Relaxed structures from a DFT study of interstitial H near the interface of pseudomorphic Ge on Si(001)

They can include metastable forms and reference structures, such as a clean host or a free molecule. Learned potentials proposed many of the starting structures, and made any amorphous part.

A periodic cell (Ge120HSi120, charge -1), relaxed in r2SCAN:
241
Lattice="12.174 0 0 0 12.174 0 0 0 33.8162" pbc="T T T"
Ge 7.914 0.61 0.714
Ge 11.568 1.824 0.715
Ge 3.044 3.042 0.718
Ge 6.697 4.261 0.717
Ge 10.349 5.478 0.716
Ge 1.826 6.693 0.718
Ge 5.478 7.912 0.719
Ge 9.13 9.131 0.715
Ge 0.609 10.344 0.714
Ge 4.261 11.564 0.716
Ge 3.653 1.215 2.18
Ge 7.306 2.434 2.18
Ge 10.963 3.651 2.177
Ge 2.435 4.868 2.183
Ge 6.087 6.085 2.182
Ge 9.736 7.304 2.178
Ge 1.218 8.519 2.18
Ge 4.867 9.738 2.181
Ge 8.523 10.959 2.177
Ge 0 12.169 2.177
Ge 1.827 0.599 3.632
Ge 5.48 1.823 3.637
Ge 9.138 3.041 3.631
Ge 0.609 4.259 3.64
Ge 4.261 5.476 3.64
Ge 7.913 6.694 3.639
Ge 11.561 7.912 3.633
Ge 3.043 9.126 3.639
Ge 6.697 10.352 3.631
Ge 10.35 11.561 3.636
Ge 9.747 1.216 5.093
Ge 1.218 2.424 5.09
Ge 4.869 3.647 5.098
Ge 8.53 4.863 5.091
Ge 12.172 6.091 5.095
Ge 3.653 7.301 5.101
Ge 7.301 8.527 5.09
Ge 10.961 9.736 5.098
Ge 2.434 10.952 5.099
Ge 6.084 12.17 5.098
Ge 7.918 0.61 6.545
Ge 6.705 4.255 6.546
Ge 9.127 9.131 6.548
Ge 11.571 1.823 6.559
Ge 3.04 3.028 6.551
Ge 10.348 5.48 6.557
Ge 1.813 6.716 6.554
Ge 5.477 7.937 6.553
Ge 0.614 10.33 6.562
Ge 4.264 11.545 6.559
Ge 3.656 1.201 8.011
Ge 7.303 2.426 8.01
Ge 10.966 3.655 8.017
Ge 2.424 4.869 7.981
Ge 6.095 6.093 7.981
Ge 9.732 7.309 8.016
Ge 1.279 8.543 8.047
Ge 4.808 9.718 8.045
Ge 8.52 10.959 8.008
Ge 0.008 12.165 8.014
Ge 4.276 5.429 9.403
Ge 11.576 7.928 9.445
Ge 6.682 10.341 9.444
Ge 1.841 0.57 9.479
Ge 5.483 1.804 9.471
Ge 9.132 3.04 9.466
Ge 0.621 4.26 9.478
Ge 7.905 6.688 9.475
Ge 10.349 11.562 9.471
Ge 3.118 8.91 9.595
Ge 9.739 1.216 10.931
Ge 1.224 2.413 10.925
Ge 4.869 3.634 10.921
Ge 8.515 4.857 10.933
Ge 12.147 6.102 10.917
Ge 7.321 8.543 10.916
Ge 10.973 9.739 10.932
Ge 2.468 10.877 10.891
Ge 6.091 12.153 10.925
Ge 3.779 6.928 11.231
H 4.221 5.6 12.166
Ge 7.908 0.609 12.386
Ge 11.563 1.838 12.388
Ge 3.035 3.055 12.384
Ge 6.684 4.264 12.386
Ge 10.337 5.481 12.389
Ge 1.727 6.714 12.444
Ge 5.55 7.985 12.444
Ge 9.143 9.134 12.386
Ge 0.629 10.374 12.376
Ge 4.245 11.577 12.375
Ge 0.002 0.012 13.845
Ge 3.642 1.227 13.84
Ge 7.303 2.44 13.845
Ge 8.524 10.959 13.848
Ge 10.956 3.66 13.856
Ge 2.401 4.873 13.851
Ge 6.109 6.104 13.851
Ge 9.735 7.307 13.856
Ge 1.187 8.562 13.87
Ge 4.876 9.79 13.87
Ge 1.826 0.612 15.309
Ge 5.472 1.832 15.3
Ge 9.127 3.044 15.307
Ge 0.606 4.247 15.329
Ge 4.256 5.489 15.28
Ge 7.921 6.685 15.328
Ge 11.552 7.923 15.323
Ge 3.046 9.132 15.306
Ge 6.705 10.367 15.325
Ge 10.352 11.567 15.304
Ge 6.089 0.018 16.779
Ge 9.74 1.218 16.77
Ge 1.21 2.425 16.786
Ge 4.865 3.667 16.758
Ge 8.535 4.866 16.786
Ge 12.17 6.087 16.774
Ge 3.654 7.3 16.766
Ge 7.308 8.525 16.774
Ge 10.946 9.747 16.783
Ge 2.434 10.956 16.77
Si 7.915 0.62 18.18
Si 11.561 1.82 18.185
Si 3.046 3.047 18.171
Si 6.692 4.264 18.17
Si 10.354 5.479 18.187
Si 1.826 6.698 18.171
Si 5.477 7.917 18.172
Si 9.123 9.139 18.185
Si 0.608 10.35 18.177
Si 4.26 11.57 18.174
Si 3.652 1.222 19.53
Si 7.304 2.444 19.534
Si 10.96 3.652 19.538
Si 2.435 4.872 19.528
Si 6.087 6.091 19.528
Si 9.737 7.309 19.535
Si 1.217 8.523 19.53
Si 4.868 9.742 19.528
Si 8.517 10.965 19.538
Si 12.172 12.171 19.539
Si 1.827 0.612 20.893
Si 5.478 1.829 20.893
Si 9.13 3.049 20.896
Si 0.613 4.261 20.895
Si 4.261 5.481 20.889
Si 7.911 6.699 20.893
Si 11.565 7.915 20.893
Si 3.043 9.133 20.891
Si 6.691 10.352 20.894
Si 10.346 11.566 20.898
Si 6.085 0.003 22.255
Si 9.739 1.221 22.255
Si 1.219 2.436 22.255
Si 4.869 3.655 22.252
Si 8.521 4.874 22.255
Si 0 6.089 22.253
Si 3.652 7.307 22.251
Si 7.302 8.525 22.253
Si 10.955 9.74 22.256
Si 2.435 10.959 22.253
Si 7.912 0.611 23.614
Si 11.565 1.829 23.614
Si 3.045 3.046 23.614
Si 6.695 4.263 23.613
Si 10.348 5.481 23.614
Si 1.826 6.698 23.612
Si 5.477 7.915 23.613
Si 9.129 9.131 23.614
Si 0.609 10.35 23.613
Si 4.26 11.567 23.614
Si 0 0.002 24.973
Si 3.652 1.219 24.974
Si 7.304 2.437 24.973
Si 10.956 3.655 24.974
Si 2.435 4.872 24.973
Si 6.086 6.089 24.973
Si 9.739 7.306 24.974
Si 1.218 8.524 24.973
Si 4.869 9.741 24.974
Si 8.521 10.958 24.973
Si 1.826 0.611 26.333
Si 5.478 1.827 26.334
Si 9.13 3.045 26.333
Si 0.609 4.263 26.333
Si 4.261 5.48 26.333
Si 7.913 6.696 26.333
Si 11.566 7.915 26.333
Si 3.043 9.132 26.333
Si 6.696 10.349 26.333
Si 10.348 11.566 26.333
Si 6.087 0.001 27.693
Si 9.739 1.218 27.693
Si 1.217 2.436 27.693
Si 4.869 3.653 27.693
Si 8.521 4.87 27.693
Si 0 6.089 27.693
Si 3.652 7.306 27.693
Si 7.304 8.523 27.693
Si 10.957 9.74 27.693
Si 2.434 10.958 27.693
Si 7.913 0.609 29.053
Si 11.565 1.827 29.053
Si 3.043 3.044 29.053
Si 6.696 4.261 29.053
Si 10.348 5.479 29.052
Si 1.826 6.696 29.053
Si 5.478 7.913 29.053
Si 9.131 9.131 29.052
Si 0.609 10.349 29.053
Si 4.261 11.566 29.053
Si 0 0.001 30.413
Si 3.653 1.218 30.413
Si 7.304 2.435 30.413
Si 10.957 3.653 30.412
Si 2.435 4.87 30.414
Si 6.087 6.087 30.414
Si 9.739 7.305 30.413
Si 1.218 8.522 30.413
Si 4.869 9.739 30.413
Si 8.522 10.957 30.413
Si 1.827 0.608 31.773
Si 5.478 1.826 31.774
Si 9.131 3.044 31.773
Si 0.609 4.26 31.774
Si 4.261 5.478 31.775
Si 7.913 6.696 31.774
Si 11.566 7.912 31.773
Si 3.044 9.13 31.774
Si 6.696 10.348 31.774
Si 10.348 11.565 31.774
Si 6.087 0 33.129
Si 9.74 1.218 33.128
Si 1.219 2.434 33.129
Si 4.87 3.652 33.131
Si 8.522 4.869 33.129
Si 0.001 6.087 33.129
Si 3.652 7.303 33.131
Si 7.303 8.521 33.13
Si 10.956 9.738 33.128
Si 2.435 10.956 33.129

A periodic cell (Ge120HSi120, charge +1), relaxed in r2SCAN:
241
Lattice="12.174 0 0 0 12.174 0 0 0 33.8162" pbc="T T T"
Ge 7.92 0.615 0.709
Ge 11.571 1.829 0.706
Ge 3.05 3.047 0.711
Ge 6.702 4.266 0.71
Ge 10.354 5.482 0.708
Ge 1.832 6.697 0.708
Ge 5.485 7.916 0.709
Ge 9.137 9.135 0.707
Ge 0.617 10.35 0.707
Ge 4.268 11.568 0.709
Ge 0.012 0.004 2.164
Ge 3.662 1.221 2.169
Ge 7.311 2.44 2.17
Ge 10.965 3.656 2.166
Ge 2.444 4.874 2.171
Ge 6.097 6.093 2.171
Ge 9.749 7.311 2.167
Ge 1.226 8.525 2.167
Ge 4.879 9.744 2.168
Ge 8.531 10.963 2.166
Ge 1.837 0.611 3.626
Ge 5.488 1.829 3.632
Ge 9.141 3.05 3.627
Ge 0.616 4.265 3.625
Ge 4.271 5.482 3.628
Ge 7.923 6.703 3.626
Ge 11.571 7.922 3.624
Ge 3.053 9.13 3.624
Ge 6.708 10.355 3.625
Ge 10.364 11.568 3.624
Ge 6.1 0.002 5.085
Ge 9.753 1.22 5.075
Ge 1.234 2.44 5.079
Ge 4.879 3.656 5.085
Ge 8.538 4.878 5.082
Ge 0.005 6.095 5.074
Ge 3.666 7.31 5.085
Ge 7.32 8.532 5.081
Ge 10.973 9.75 5.085
Ge 2.445 10.955 5.076
Ge 7.936 0.612 6.548
Ge 11.585 1.829 6.548
Ge 6.71 4.268 6.546
Ge 1.825 6.71 6.535
Ge 5.494 7.923 6.543
Ge 9.145 9.144 6.546
Ge 4.272 11.554 6.542
Ge 3.055 3.049 6.555
Ge 10.364 5.485 6.551
Ge 0.627 10.358 6.553
Ge 0.018 0.013 8.01
Ge 3.654 1.2 7.987
Ge 7.332 2.442 7.994
Ge 10.98 3.651 8.001
Ge 2.419 4.886 7.986
Ge 6.103 6.098 7.994
Ge 9.749 7.317 7.996
Ge 1.226 8.527 8.005
Ge 4.883 9.739 8.011
Ge 8.537 10.965 8.011
Ge 5.494 1.81 9.439
Ge 4.251 5.502 9.437
Ge 1.844 0.649 9.503
Ge 9.162 3.053 9.475
Ge 0.639 4.242 9.502
Ge 7.925 6.709 9.465
Ge 11.568 7.919 9.47
Ge 3.05 9.127 9.475
Ge 6.708 10.359 9.481
Ge 10.374 11.57 9.483
Ge 4.894 3.664 10.833
Ge 6.117 0.018 10.935
Ge 9.806 1.24 10.928
Ge 8.546 4.885 10.911
Ge -0.001 6.09 10.917
Ge 3.656 7.302 10.937
Ge 7.31 8.525 10.931
Ge 10.968 9.739 10.94
Ge 2.443 10.96 10.918
Ge 1.372 2.49 10.994
Ge 6.708 4.264 12.35
Ge 7.96 0.625 12.406
Ge 11.653 1.863 12.415
Ge 10.357 5.487 12.401
Ge 1.803 6.72 12.391
Ge 5.486 7.905 12.4
Ge 9.132 9.134 12.402
Ge 0.619 10.363 12.406
Ge 4.273 11.54 12.391
Ge 3.397 3.163 12.729
H 4.709 3.609 13.571
Ge 7.271 2.439 13.837
Ge 6.059 6.058 13.839
Ge 12.158 0.004 13.865
Ge 3.631 1.098 13.924
Ge 10.93 3.652 13.859
Ge 2.336 4.952 13.925
Ge 9.722 7.302 13.858
Ge 1.203 8.534 13.865
Ge 4.867 9.721 13.863
Ge 8.512 10.955 13.861
Ge 5.469 1.782 15.336
Ge 9.099 3.037 15.316
Ge 4.222 5.507 15.338
Ge 7.886 6.684 15.313
Ge 11.546 7.915 15.325
Ge 3.034 9.126 15.33
Ge 6.686 10.347 15.328
Ge 10.332 11.564 15.326
Ge 1.788 0.573 15.362
Ge 0.544 4.272 15.363
Ge 9.729 1.219 16.784
Ge 1.212 2.437 16.791
Ge 4.85 3.647 16.758
Ge 8.509 4.869 16.78
Ge 12.147 6.105 16.811
Ge 3.655 7.321 16.815
Ge 7.295 8.516 16.781
Ge 10.95 9.742 16.79
Ge 2.427 10.936 16.812
Ge 6.103 12.164 16.814
Si 7.921 0.602 18.209
Si 11.558 1.826 18.189
Si 3.043 3.046 18.191
Si 6.677 4.257 18.175
Si 10.325 5.482 18.203
Si 1.818 6.701 18.199
Si 5.479 7.927 18.207
Si 9.121 9.128 18.188
Si 0.597 10.336 18.206
Si 4.261 11.561 18.2
Si 12.167 0 19.547
Si 3.647 1.218 19.545
Si 7.296 2.438 19.541
Si 10.947 3.652 19.545
Si 2.427 4.87 19.544
Si 6.079 6.084 19.541
Si 9.723 7.308 19.553
Si 1.205 8.516 19.561
Si 4.868 9.745 19.561
Si 8.524 10.95 19.555
Si 1.821 0.609 20.904
Si 5.473 1.827 20.904
Si 9.121 3.045 20.904
Si 0.602 4.26 20.904
Si 4.254 5.479 20.904
Si 7.9 6.694 20.909
Si 11.553 7.909 20.914
Si 3.037 9.129 20.911
Si 6.694 10.352 20.915
Si 10.347 11.562 20.912
Si 6.085 0.005 22.268
Si 9.733 1.218 22.263
Si 1.213 2.435 22.262
Si 4.865 3.654 22.262
Si 8.517 4.87 22.265
Si 12.168 6.084 22.267
Si 3.648 7.303 22.266
Si 7.297 8.521 22.268
Si 10.953 9.738 22.271
Si 2.43 10.958 22.265
Si 7.911 0.612 23.625
Si 11.561 1.827 23.62
Si 3.04 3.045 23.621
Si 6.691 4.261 23.622
Si 10.343 5.477 23.625
Si 1.822 6.695 23.623
Si 5.473 7.914 23.625
Si 9.126 9.13 23.625
Si 0.607 10.348 23.625
Si 4.258 11.567 23.622
Si 12.171 0.002 24.98
Si 3.65 1.22 24.98
Si 7.303 2.438 24.982
Si 10.955 3.652 24.982
Si 2.433 4.87 24.98
Si 6.085 6.088 24.981
Si 9.738 7.305 24.982
Si 1.217 8.522 24.982
Si 4.867 9.742 24.981
Si 8.519 10.958 24.981
Si 1.824 0.611 26.337
Si 5.477 1.828 26.338
Si 9.129 3.045 26.34
Si 0.608 4.262 26.338
Si 4.26 5.479 26.338
Si 7.912 6.696 26.339
Si 11.565 7.914 26.339
Si 3.043 9.132 26.339
Si 6.694 10.35 26.339
Si 10.346 11.566 26.338
Si 6.087 0.002 27.696
Si 9.739 1.219 27.697
Si 1.218 2.437 27.697
Si 4.87 3.654 27.697
Si 8.523 4.872 27.697
Si 0.001 6.089 27.696
Si 3.654 7.306 27.697
Si 7.305 8.524 27.696
Si 10.957 9.741 27.696
Si 2.435 10.959 27.696
Si 7.914 0.611 29.054
Si 11.566 1.828 29.053
Si 3.045 3.046 29.054
Si 6.697 4.263 29.054
Si 10.35 5.481 29.054
Si 1.828 6.698 29.054
Si 5.48 7.915 29.054
Si 9.132 9.132 29.053
Si 0.61 10.35 29.054
Si 4.262 11.568 29.054
Si 0.003 0.003 30.412
Si 3.655 1.22 30.412
Si 7.307 2.438 30.412
Si 10.96 3.655 30.412
Si 2.438 4.873 30.412
Si 6.091 6.09 30.412
Si 9.743 7.307 30.412
Si 1.221 8.525 30.411
Si 4.873 9.742 30.411
Si 8.524 10.959 30.411
Si 1.83 0.612 31.77
Si 5.482 1.829 31.771
Si 9.134 3.047 31.769
Si 0.613 4.263 31.77
Si 4.265 5.481 31.771
Si 7.918 6.698 31.77
Si 11.57 7.916 31.77
Si 3.048 9.133 31.77
Si 6.699 10.351 31.77
Si 10.351 11.568 31.77
Si 6.093 0.003 33.123
Si 9.744 1.221 33.121
Si 1.224 2.438 33.124
Si 4.875 3.656 33.125
Si 8.528 4.873 33.124
Si 0.006 6.09 33.123
Si 3.659 7.308 33.124
Si 7.31 8.525 33.123
Si 10.963 9.743 33.123
Si 2.441 10.959 33.122

A periodic cell (Ge120HSi120, charge -1), relaxed in r2SCAN:
241
Lattice="12.174 0 0 0 12.174 0 0 0 33.8162" pbc="T T T"
Ge 7.913 0.61 0.716
Ge 11.568 1.825 0.716
Ge 3.045 3.045 0.717
Ge 6.698 4.263 0.716
Ge 10.349 5.479 0.716
Ge 1.828 6.696 0.718
Ge 5.48 7.914 0.719
Ge 9.132 9.13 0.716
Ge 0.61 10.347 0.717
Ge 4.261 11.566 0.717
Ge 3.654 1.219 2.18
Ge 7.308 2.438 2.178
Ge 10.962 3.653 2.178
Ge 2.438 4.87 2.181
Ge 6.09 6.087 2.182
Ge 9.741 7.305 2.18
Ge 1.22 8.522 2.183
Ge 4.87 9.741 2.181
Ge 8.521 10.957 2.177
Ge 0 12.172 2.18
Ge 1.827 0.605 3.635
Ge 5.481 1.832 3.633
Ge 9.137 3.045 3.633
Ge 0.612 4.261 3.637
Ge 4.264 5.479 3.639
Ge 7.916 6.697 3.637
Ge 11.567 7.91 3.637
Ge 3.047 9.13 3.64
Ge 6.696 10.349 3.636
Ge 10.345 11.566 3.634
Ge 6.092 0.008 5.091
Ge 9.744 1.22 5.094
Ge 1.218 2.43 5.093
Ge 4.872 3.653 5.1
Ge 8.534 4.87 5.092
Ge 0.006 6.086 5.098
Ge 3.655 7.304 5.1
Ge 7.307 8.524 5.097
Ge 10.954 9.74 5.09
Ge 2.437 10.957 5.1
Ge 6.708 4.261 6.548
Ge 0.604 10.344 6.549
Ge 7.915 0.616 6.552
Ge 11.568 1.829 6.556
Ge 3.041 3.041 6.553
Ge 10.354 5.477 6.557
Ge 1.83 6.696 6.559
Ge 5.484 7.913 6.557
Ge 9.135 9.127 6.555
Ge 4.269 11.573 6.551
Ge 3.651 1.218 8.018
Ge 7.307 2.439 8.019
Ge 10.972 3.656 8.022
Ge 2.415 4.855 8.014
Ge 6.105 6.083 8.01
Ge 9.758 7.307 8.018
Ge 1.194 8.519 8.013
Ge 4.877 9.749 8.007
Ge 8.523 10.962 8.006
Ge 0 12.17 8.009
Ge 4.263 5.469 9.438
Ge 3.038 9.139 9.439
Ge 1.822 0.602 9.474
Ge 5.477 1.835 9.477
Ge 9.139 3.051 9.473
Ge 0.587 4.319 9.504
Ge 7.931 6.699 9.471
Ge 11.586 7.852 9.504
Ge 6.706 10.345 9.47
Ge 10.347 11.565 9.468
Ge 6.092 0.001 10.926
Ge 9.744 1.219 10.932
Ge 1.204 2.445 10.907
Ge 4.873 3.667 10.937
Ge 8.562 4.883 10.94
Ge 3.704 7.322 10.863
Ge 7.328 8.526 10.932
Ge 10.966 9.727 10.904
Ge 2.443 10.949 10.934
Ge 0.22 6.16 11.051
Ge 10.428 5.513 12.349
Ge 7.916 0.607 12.39
Ge 11.567 1.843 12.394
Ge 3.032 3.018 12.373
Ge 6.719 4.267 12.384
Ge 5.498 7.913 12.381
Ge 9.154 9.135 12.383
Ge 0.59 10.365 12.375
Ge 4.274 11.557 12.391
Ge 2.198 6.82 12.684
H 3.528 7.263 13.617
Ge 12.17 0.012 13.847
Ge 3.65 1.207 13.847
Ge 7.295 2.432 13.848
Ge 10.932 3.674 13.838
Ge 6.077 6.078 13.845
Ge 9.729 7.288 13.834
Ge 4.865 9.727 13.847
Ge 8.521 10.95 13.847
Ge 2.419 4.771 13.902
Ge 1.149 8.593 13.903
Ge 1.824 0.604 15.313
Ge 5.471 1.827 15.311
Ge 9.121 3.046 15.303
Ge 0.571 4.231 15.326
Ge 4.258 5.447 15.308
Ge 7.905 6.686 15.296
Ge 11.516 7.92 15.325
Ge 3.026 9.153 15.311
Ge 6.689 10.347 15.303
Ge 10.344 11.568 15.306
Ge 3.644 7.3 16.746
Ge 6.085 -0.001 16.771
Ge 9.738 1.221 16.77
Ge 1.21 2.422 16.787
Ge 4.883 3.65 16.792
Ge 8.519 4.87 16.773
Ge 12.173 6.09 16.769
Ge 7.301 8.517 16.763
Ge 10.94 9.749 16.788
Ge 2.445 10.966 16.794
Si 7.911 0.611 18.175
Si 11.56 1.817 18.187
Si 3.045 3.04 18.18
Si 6.705 4.255 18.189
Si 10.348 5.478 18.174
Si 1.83 6.697 18.169
Si 5.466 7.91 18.162
Si 9.115 9.133 18.183
Si 0.606 10.352 18.179
Si 4.264 11.578 18.19
Si 3.652 1.223 19.544
Si 7.311 2.432 19.541
Si 10.955 3.652 19.533
Si 2.432 4.87 19.528
Si 6.084 6.09 19.527
Si 9.735 7.304 19.53
Si 1.215 8.521 19.527
Si 4.868 9.737 19.527
Si 8.512 10.959 19.537
Si 12.166 12.167 19.542
Si 1.823 0.607 20.897
Si 5.48 1.831 20.9
Si 9.134 3.041 20.9
Si 0.609 4.261 20.891
Si 4.259 5.479 20.889
Si 7.909 6.697 20.891
Si 11.563 7.912 20.89
Si 3.041 9.131 20.889
Si 6.688 10.348 20.895
Si 10.34 11.562 20.899
Si 6.083 0 22.257
Si 9.739 1.216 22.26
Si 1.216 2.435 22.254
Si 4.87 3.657 22.256
Si 8.52 4.871 22.253
Si 12.172 6.087 22.251
Si 3.65 7.305 22.25
Si 7.303 8.522 22.253
Si 10.954 9.736 22.255
Si 2.433 10.954 22.254
Si 7.91 0.608 23.615
Si 11.566 1.825 23.616
Si 3.043 3.045 23.613
Si 6.695 4.263 23.615
Si 10.346 5.479 23.613
Si 1.825 6.696 23.611
Si 5.476 7.913 23.612
Si 9.128 9.129 23.615
Si 0.606 10.346 23.613
Si 4.258 11.565 23.615
Si 0 -0.001 24.975
Si 3.65 1.218 24.974
Si 7.303 2.436 24.974
Si 10.955 3.653 24.974
Si 2.433 4.87 24.973
Si 6.086 6.089 24.974
Si 9.738 7.304 24.975
Si 1.216 8.521 24.973
Si 4.868 9.739 24.974
Si 8.521 10.956 24.974
Si 1.826 0.609 26.334
Si 5.477 1.826 26.334
Si 9.129 3.044 26.334
Si 0.608 4.262 26.333
Si 4.26 5.479 26.333
Si 7.912 6.696 26.335
Si 11.565 7.913 26.334
Si 3.042 9.13 26.333
Si 6.695 10.348 26.334
Si 10.348 11.565 26.334
Si 6.087 0 27.693
Si 9.739 1.218 27.694
Si 1.217 2.436 27.693
Si 4.869 3.653 27.693
Si 8.521 4.87 27.694
Si 0 6.087 27.694
Si 3.652 7.305 27.694
Si 7.304 8.522 27.695
Si 10.957 9.739 27.694
Si 2.435 10.957 27.694
Si 7.913 0.609 29.053
Si 11.565 1.827 29.053
Si 3.043 3.044 29.053
Si 6.695 4.261 29.053
Si 10.348 5.479 29.053
Si 1.826 6.696 29.054
Si 5.478 7.913 29.054
Si 9.131 9.131 29.054
Si 0.609 10.348 29.053
Si 4.261 11.565 29.053
Si 0 0.001 30.413
Si 3.653 1.218 30.413
Si 7.305 2.435 30.413
Si 10.957 3.653 30.414
Si 2.435 4.87 30.414
Si 6.087 6.087 30.413
Si 9.74 7.305 30.414
Si 1.218 8.522 30.414
Si 4.87 9.739 30.414
Si 8.522 10.957 30.414
Si 1.827 0.609 31.774
Si 5.479 1.827 31.774
Si 9.131 3.044 31.774
Si 0.609 4.262 31.775
Si 4.261 5.479 31.775
Si 7.913 6.696 31.774
Si 11.566 7.913 31.774
Si 3.044 9.131 31.775
Si 6.696 10.348 31.774
Si 10.349 11.566 31.774
Si 6.087 0.001 33.129
Si 9.741 1.218 33.13
Si 1.219 2.435 33.129
Si 4.871 3.653 33.13
Si 8.523 4.87 33.129
Si 0.002 6.088 33.13
Si 3.654 7.305 33.131
Si 7.305 8.521 33.13
Si 10.958 9.739 33.129
Si 2.435 10.957 33.13
